{"compound": "Ni1 Pt1 Si2", "space_group": "Pmn21, #31", "system": "under biaxial strain of -3.6% in the (010) plane", "method": "DFT (PBE)", "N(E) within ~0.2 eV of EF [states/eV per atom]": 0.285, "strain energy Es [meV per atom]": 29.32, "average in-plane stress (tensile positive) [GPa]": -9.584}
{"compound": "ScIn3N4", "space_group": "Pm-3m", "method": "DFT (PBE)", "G_VRH [GPa]": 99.17, "VRH-averaged elastic modulus E [GPa]": 248.4, "C11 [GPa]": 263.8, "C12 [GPa]": 119.0, "C44 [GPa]": 122.5, "Hill-averaged Poisson ratio": 0.253}
{"compound": "TaTe4", "space_group": "P4/mcc", "method": "DFT (r2SCAN)", "ΔHf [eV/atom]": -0.28}
{"compound": "MgZnSn2O6", "space_group": "R3", "method": "r²SCAN+rVV10", "C13 [GPa]": 97.21, "C33 [GPa]": 240.2, "C44 [GPa]": 57.08, "Hill-averaged Poisson ratio": 0.315, "vL (polycrystal) [km s⁻¹]": 6.507, "polycrystalline shear wave velocity [km s⁻¹]": 3.379}